First-principles data

r2SCAN meta-GGA predicts that sodium yttrium sulfide (NaYS2) (R-3m, no. 166) has a band gap pressure coefficient of -42.0 meV/GPa, a calculated ∂Eg/∂(ln V) of 2.01 eV, a calculated V(∂Eg^dir/∂V) of 1.29 eV and a bulk modulus of elasticity of 47.8 GPa. r²SCAN+rVV10 predicts that HoSbBr6 (C2) has a mh at 14° to the (100) plane normal of 1.2 m₀, a hole band mass in a direction inclined at 14° to [001] of 2.5 m₀ and a hole effective mass along [010] of 3.3 m₀.